DFT results

| compound | system | theory | remark | solution energy at the lowest site (from the free gas, negative if bound, median over 5 cells) [eV] |
|---|---|---|---|---|
| a-SiO2 (normal density, bond-switching model) | one Ar atom | r2SCAN on r2SCAN+rVV10 geometries | not checked against measurements; the glass is a bond-switching model | -0.07 |